Calculated properties

Within r2SCAN meta-GGA, Si at the Σ5 (001) twist GB in bcc Mo (solute swapped for a Mo atom 0.4 Å from the plane of the boundary, one per 0.99 nm² of boundary area) (remark: this method missed its lab check) is found to have a segregation energy relative to a substitutional site in bulk Mo (negative = favorable segregation) of -0.97 eV.